compound; method; energy from the start [eV]
Si with 2 B and 1 Pt added and 1 host atom(s) removed (charge state −2, configuration 580952); PBEsol; 0.16